DFT results

Crystal & Symmetry & Method & Largest principal value of the r2SCAN BTE lattice thermal conductivity tensor at 300 K [W/(m K)] \\
\hline
ZnTeO4 & P2/c & r2SCAN & 8.09 \\
LiMoO2 & No. 2 & r2SCAN & 11.99 \\